* Na$_2$GeTeO$_6$ (space group R$\bar{3}$): PBEsol lowest ω$_{opt}$(Γ) (< 0 if imaginary) 91.79 cm^-1
* CaPb4Se3S2 (space group Cm): PBEsol lowest ω$_{opt}$(Γ) (< 0 if imaginary) 41.05 cm^-1
* Pt$_4$MoW (space group P4/mmm), +2.4% strain applied along the [001] axis: EAM (force field) lowest ω$_{opt}$(Γ) (< 0 if imaginary) 43.94 cm^-1
* Al$_3$ScMg$_2$O$_8$ (space group Cm): MACE-MPA-0 (machine-learned potential) lowest ω$_{opt}$(Γ) (< 0 if imaginary) 50.47 cm^-1
* high-temperature hexagonal barium aluminum oxide, +1.5% strain applied along the [1$\bar{1}$00] axis: PET-MAD-S 1.6+D3(BJ) (machine-learned potential) lowest ω$_{opt}$(Γ) (< 0 if imaginary) 58.73 cm^-1
* CsK2RbAu2P2 (space group Pm): PBEsol lowest ω$_{opt}$(Γ) (< 0 if imaginary) 40.99 cm^-1
* Ca2AuAg (space group P4/mmm): BLYP lowest ω$_{opt}$(Γ) (< 0 if imaginary) 45.09 cm^-1
* Ti4Si3Pd (space group P4/mmm): PBEsol lowest ω$_{opt}$(Γ) (< 0 if imaginary) 78.57 cm^-1
* GaTi$_4$Si (space group I422): HSE06 lowest ω$_{opt}$(Γ) (< 0 if imaginary) 135.6 cm^-1
* BiRb$_2$CsF$_6$ (space group R3), biaxially strained by +1% in the (0001) plane, cell otherwise fixed: PBEsol lowest ω$_{opt}$(Γ) (< 0 if imaginary) 57.86 cm^-1, average high-frequency dielectric constant 2.250, zero-frequency electronic refractive index (directional average) 1.500, double refraction (n$_e$ − n$_o$) -0.016
* VZr$_2$B$_4$ (space group Immm): PET-OMAD-S (machine-learned potential) lowest ω$_{opt}$(Γ) (< 0 if imaginary) 181.2 cm^-1
* Bi$_3$GaAl$_2$Rb$_3$H$_3$ (space group R3): PBEsol lowest ω$_{opt}$(Γ) (< 0 if imaginary) 45.48 cm^-1
* In2GaAlP4 (space group Cm), -3.6% biaxial strain in (100), no Poisson relaxation: PBEsol lowest ω$_{opt}$(Γ) (< 0 if imaginary) 48.09 cm^-1
* Ga$_3$ZnCa (space group I$\bar{4}$m2): BEEF-vdW lowest ω$_{opt}$(Γ) (< 0 if imaginary) 42.80 cm^-1
* rhombohedral barium titanium oxide (space group R3m), under 10 GPa pressure: r2SCAN (remark: doubtful: two programs disagree under PBEsol) lowest ω$_{opt}$(Γ) (< 0 if imaginary) 54.05 cm^-1
* Co$_2$WVSb$_2$ (space group P$\bar{4}$m2): r2SCAN lowest ω$_{opt}$(Γ) (< 0 if imaginary) -179.0 cm^-1